Computed values

UCu4Al8 (101) surface (I4/mmm, no. 139), top layer Al, then UCu2Al2 by DFT-r2SCAN => electron work function 4.03 eV
Ti11Se4 (20-1) surface (C2/m, no. 12), top layer TiSe, then TiSe and Ti by DFT-r2SCAN => electron work function 3.90 eV
Sr4ZnIn3 (100) surface (P4/mmm, no. 123), top layer a half-occupied layer of Sr, then ZnIn3 by DFT-r2SCAN => electron work function 2.61 eV
WMo3 (100) surface (P4/mmm, no. 123), top layer WMo, then 2 Mo by DFT-r2SCAN => electron work function 3.92 eV
ε-nickel nitride (11-21) surface, top layer 3 Ni, then N by DFT-r2SCAN => electron work function 5.00 eV
PrRh2Ge2 (I4/mmm), (101) surface, ending in Pr over Rh by DFT-r2SCAN => electron work function 2.42 eV
ZnInGeAs3 (001) surface (Cm, no. 8), top layer Zn, then As by r2SCAN+rVV10 => electron work function 3.78 eV
Sc8C4N (0001) surface (R-3m, no. 166), top layer N, then 3 Sc by DFT-r2SCAN => electron work function 3.89 eV
HfCo3B2 (0001) surface (P6/mmm, no. 191), top layer HfB2, then 3 Co by DFT-r2SCAN => electron work function 4.07 eV
Y3HfN4 (Cmmm), (010) surface, ending in N over 2 Y by DFT-r2SCAN => electron work function 1.40 eV
HoRh2Si2 (001) surface (I4/mmm, no. 139), top layer Si, then 2 Rh by DFT-r2SCAN => electron work function 4.67 eV
Co3Ga (111) surface (Fm-3m, no. 225), top layer a half-occupied layer of Co, then Ga by DFT-r2SCAN => electron work function 4.16 eV
NiAs-type palladium antimonide (0001) surface, top layer Sb, then Pd by DFT-r2SCAN => electron work function 4.74 eV
Y2NbRu2 (Immm), (011) surface, ending in Y over Ru by DFT-r2SCAN => electron work function 3.52 eV
Y4PdPt3 (100) surface (Pm, no. 6), top layer YPt, then YPt, Y and Pd by DFT-r2SCAN => electron work function 3.16 eV
Sr14Al8Ge3 (10-11) surface (R-3, no. 148), top layer a half-occupied layer of Sr, then Sr by DFT-r2SCAN => electron work function 2.70 eV
UPdGa (0001) surface (P-62m, no. 189), top layer U3Pd, then Pd2Ga3 by DFT-r2SCAN => electron work function 3.13 eV
TlMo3Se3 (P63/m), (10-10) surface, ending in Se over Tl by DFT-r2SCAN => electron work function 3.80 eV
Ca3Y3ScS8 (10-11) surface (R-3m, no. 166), top layer a half-occupied layer of S, then Ca2YSc, 4 S and CaY2 by DFT-r2SCAN => electron work function 4.11 eV
Heusler Co2NbAl (Fm-3m), (111) surface, ending in Co over Al by DFT-r2SCAN => electron work function 3.86 eV
Os2Al3 (I4/mmm), (101) surface, ending in Al over Al and Os by DFT-r2SCAN => electron work function 3.96 eV
DyOs2 (10-11) surface (P6_3/mmc, no. 194), top layer a half-occupied layer of Os, then DyOs by DFT-r2SCAN => electron work function 3.32 eV
SrZn11 (I41/amd), (210) surface, ending in Zn over 3 Zn by DFT-r2SCAN => electron work function 3.71 eV
Zr4Cr4Si7 (I4/mmm), (110) surface, ending in 0.5 Si (out of 3 Si) over half a plane of Cr, 2.5 Si (out of 3 Si) and 2 Si by DFT-r2SCAN => electron work function 4.64 eV